Computed values

## SiH4(ads) → SiH3(ads) + H(ads) on Mo(110) at a Br precoverage of 3.6 nm⁻², in-plane cell area 1.12 nm²
rev-vdW-DF2 results
remark: this method missed its lab check on clean surfaces' barriers; an adsorbed state may be short-lived; it may split as it lands
Ea from the adsorbed reactant: 0.05 eV

## CH3NCH* → CH3N* + CH* on the Si-terminated (10-11) surface of hexagonal MoSi2
rev-vdW-DF2 results
remark: this method missed its lab check; the barrier may be too low, as DFT didn't follow the whole path
Ea from the adsorbed reactant: 1.13 eV

## elementary step Al(N(CH3)2)(Cp)* → Al(Cp)* + N(CH3)2* on the Al/Ir termination of IrAl(110)
rev-vdW-DF2 results
remark: this method missed its lab check; the barrier may be far too high, as the path may not begin at the reactant's lowest pose
Ea from the adsorbed reactant: 1.18 eV

## reaction Ir(MeCp)* → Ir(cyclo[C(CH2)CHCHCHCH])* + H* on Ir(211)
optB88-vdW//rev-vdW-DF2 results
remark: the same calculation in rev-vdW-DF2 missed its lab check
Ea from the adsorbed reactant: 0.70 eV

## elementary step c-[SiSiSi]* → SiSiSi* on Ru(0001)
RPBE//rev-vdW-DF2 results
remark: an adsorbate's atoms are at most weakly bonded to each other
Ea from the adsorbed reactant: 0.43 eV

## NH3* dissociation to NH2* + H* on CH2CHCH2/Rh(111) with 2.0 CH2CHCH2 species/nm², in-plane cell area 1.01 nm²
RPBE//rev-vdW-DF2 results
Ea from the adsorbed reactant: 1.39 eV
Ea of the reverse step, with the products adsorbed apart as the reference: 1.19 eV
apparent activation energy relative to the gas-phase reactant: 1.04 eV
change in apparent activation energy relative to the clean surface, both measured from the gas phase: 0.11 eV

## decomposition of adsorbed BHN(C(CH3)(NCH(CH3)2))(CH(CH3)2) to adsorbed N,N'-diisopropylacetamidinate and adsorbed BH on Co(0001), iPr-amd: N,N'-diisopropylacetamidinate
optB88-vdW//rev-vdW-DF2 results
remark: the same calculation in rev-vdW-DF2 missed its lab check
Ea from the adsorbed reactant: 1.17 eV

## the reaction CH2N* → CH2* + N* on Al-terminated γ-TiAl(110)
rev-vdW-DF2 results
remark: this method missed its lab check
Ea from the adsorbed reactant: 1.23 eV

## the reaction SiCl(CH3)3* → Si(CH3)3* + Cl* on Cu(111)
optB88-vdW//rev-vdW-DF2 results
remark: the same calculation in rev-vdW-DF2 missed its lab check
Ea from the adsorbed reactant: 1.05 eV
apparent activation energy relative to the gas-phase reactant: 0.49 eV

## reaction AlCpCl* → Al(Cp)* + Cl* on Al/Ni-terminated NiAl(110)
optB88-vdW//rev-vdW-DF2 results
remark: the same calculation in rev-vdW-DF2 missed its lab check
Ea from the adsorbed reactant: 0.16 eV

## elementary step COH* → CO* + H* over the silicon-terminated (021) facet of C49-phase TiSi2 (axis convention a < c < b)
r2SCAN+rVV10//rev-vdW-DF2 results
remark: the same calculation in rev-vdW-DF2 missed its lab check
Ea from the adsorbed reactant: 0.80 eV

## the reaction AlH(acac)* → AlH* + acac* on Al-terminated θ-CuAl2(001), acac: acetylacetonate
r2SCAN+rVV10//rev-vdW-DF2 results
remark: the same calculation in rev-vdW-DF2 missed its lab check; the surface itself rearranges
Ea from the adsorbed reactant: 0.85 eV

## CH3N(CH3)CH2CNCH3(ads) → CH3NCCH2(ads) + N(CH3)2(ads) on CoSi2(111) with Si termination
RPBE//rev-vdW-DF2 results
Ea from the adsorbed reactant: 0.72 eV

## dissociation of adsorbed CH2N into HCN* and H* on Si-terminated NiSi2(111)
RPBE//rev-vdW-DF2 results
remark: the barrier may be too low, as DFT didn't follow the whole path
Ea from the adsorbed reactant: 1.34 eV